bare Mo(110), surface Mo atom (bonded to H and 10 Mo, and to Ta of the adsorbate; 0.1 Å above the adsorbate-free surface's top heavy atom) beside intact adsorbed Ta(NMe2)5, coverage 0.89 per nm² | r2SCAN on r2SCAN+rVV10 geometries (remark: partly dissociated, with a bond stretched by over 18%; at best metastable, as a reacted form is lower) | Bader charge of Mo (ground state) 0.02 e | Bader charge of Mo (with the core hole, counting its charge) -0.42 e